With rev-vdW-DF2, we obtain for an ordered monolayer of the alkyne C12H5F17 (R-C≡CH → RCC* + ½ H2, R = 1H,1H,2H,2H-perfluorodecyl) on unmodified tantalum (110) (Γ = 3.72 molecules nm⁻², 2/cell) (remark: this kind of calculation missed its lab check; such tilts were far too large) an average angle between the molecular tails and the surface normal of 16 deg.